Computed values

| Formula | Symmetry | System | Method | Remark | Result |
|---|---|---|---|---|---|
| Al2CaLaSi2 | P-3m1 | neutral vacancy on the Ca sublattice (V_{Ca}), 24-atom cell | r2SCAN | - | density of states within about 0.4 eV of the Fermi level 0.423 states/eV per atom |
| Ag2LaPd4 | I4/mmm | - | AM05 | - | density of states within about 0.4 eV of the Fermi level 0.413 states/eV per atom |
| MoRh9Ta2 | P4/mmm | - | r2SCAN | - | density of states within about 0.4 eV of the Fermi level 0.595 states/eV per atom |
| Zr6MnSi2 | P-62m | Bi substituting for Si, 25% Bi | r2SCAN+rVV10 | - | density of states within about 0.4 eV of the Fermi level 1.003 states/eV per atom |
| MgY2In9 | P4/mmm | - | r2SCAN+SOC | - | density of states within about 0.4 eV of the Fermi level 0.422 states/eV per atom |
| PtTe | R-3m | P substituting for Pt, 1 in 14 | rVV10 | - | density of states within about 0.4 eV of the Fermi level 0.536 states/eV per atom |
| Ag3In4Sn | P3m1 | Ga at the In position (Ga_{In}) (next to 3 Ag and 9 In), 1 in 16 | HSE06 | doubtful | density of states within about 0.4 eV of the Fermi level 0.328 states/eV per atom |
| CaIn7Pt2 | I4/mmm | - | SOGGA | - | density of states within about 0.4 eV of the Fermi level 0.366 states/eV per atom |
| PTeY2 | R-3m | As at the P position (As_{P}), 7.69% As | optB88-vdW | - | density of states within about 0.4 eV of the Fermi level 0.363 states/eV per atom |
| molybdenum | - | - | LDA | - | density of states within about 0.4 eV of the Fermi level 0.677 states/eV per atom |
| AuGa2Mg11Zn2 | P1 | middle pair | PBEsol | - | density of states within about 0.4 eV of the Fermi level 0.374 states/eV per atom |
| delta-Pd2Al3 | P-3m1 | - | r2SCAN+rVV10 | - | density of states within about 0.4 eV of the Fermi level 0.218 states/eV per atom |
| AuMn2S4 | Fd-3m | neutral antisite Mn on the Au sublattice (Mn_{Au}), 28-atom cell | PBEsol | - | density of states within about 0.4 eV of the Fermi level 0.600 states/eV per atom; spin polarisation near the Fermi level -63.44 %; net spin moment of the cell 23.71 μB; largest spin moment on one atom 3.571 μB |
| CaCu4Mg4Sc | P-1 | - | HSE12s | - | density of states within about 0.4 eV of the Fermi level 0.468 states/eV per atom |
| NbRhSi | Pnma | - | r2SCAN+SOC | - | density of states within about 0.4 eV of the Fermi level 0.372 states/eV per atom |
| C5MoTa2Zr2 | C2/m | neutral antisite Mo on the Ta sublattice (Mo_{Ta}), 30-atom cell | optB88-vdW | - | density of states within about 0.4 eV of the Fermi level 0.293 states/eV per atom |
| Sr2PtPd3 | R-3m | neutral H interstitial, 24-atom cell | r2SCAN | - | density of states within about 0.4 eV of the Fermi level 0.422 states/eV per atom |
| Co4Fe2MnPd2 | P3m1 | - | HSE06 | - | density of states within about 0.4 eV of the Fermi level 0.342 states/eV per atom; spin polarisation near the Fermi level -33.74 %; largest spin moment on one atom 3.970 μB |
| Zr2PdSb3 | P-4m2 | Ti substituting for Zr, 12.5% Ti | TM | - | density of states within about 0.4 eV of the Fermi level 0.558 states/eV per atom |
| In12MgSn3 | P4/mmm | - | BLYP | - | density of states within about 0.4 eV of the Fermi level 0.450 states/eV per atom |
| Nb2S5Se3W2 | Pm | - | r2SCAN+D3(BJ)-ATM | - | density of states within about 0.4 eV of the Fermi level 0.473 states/eV per atom |
| AlCoNiPt | Cm | Sn at the Al position (Sn_{Al}), 1 in 9 | PBEsol | - | density of states within about 0.4 eV of the Fermi level 1.071 states/eV per atom; spin polarisation near the Fermi level -43.62 %; net spin moment of the cell 16.43 μB; largest spin moment on one atom 1.310 μB |
| Al4As4Ga3N3 | Imm2 | - | r2SCAN+SOC | - | density of states within about 0.4 eV of the Fermi level 0.096 states/eV per atom |
| GeLaZr | I4/mmm | Sn at the Ge position (Sn_{Ge}), 1 in 10 | r2SCAN | - | density of states within about 0.4 eV of the Fermi level 1.195 states/eV per atom |